{"compound": "N substituting for O near the a-Al2O3/a-InGaZnO4 interface", "system": "1.8 Å from interface 2 in a-InGaZnO4, coordinated by 2 In and 2 Zn", "method": "HSE06 hybrid DFT", "remark": "one site in one model; one charge is only metastable; the glass itself may hold the carrier; includes a wider rearrangement of the stack; not converged with the cell's size; an unsure charge correction; this method missed its lab check; includes rebonding", "vertical transition level relative to the a-InGaZnO4 valence band maximum, q = +2 → +3 [eV]": 0.40, "Franck-Condon shift in the final state of the +2 → +3 charge transition [eV]": 2.81, "configuration coordinate displacement ΔQ for the +3/+2 transition [amu^½ Å]": 24.0}